DFT results

At the r²SCAN+rVV10 level, Ba₂SrI₅Br (space group Pm, No. 6) shows an E_form of -2.12 eV/atom.
At the r2SCAN meta-GGA level, YFe₂SiC (space group Cmcm, No. 63) shows an E_form of -0.45 eV/atom.
At the DFT (PBE) level, intermetallic Ho₃Al₂ (space group P4₂/mnm, No. 136) shows an E_form of -0.33 eV/atom.
At the r2SCAN meta-GGA level, intermetallic Ti₃Ni₄ (space group P6̄m2, No. 187) shows an E_form of -0.26 eV/atom.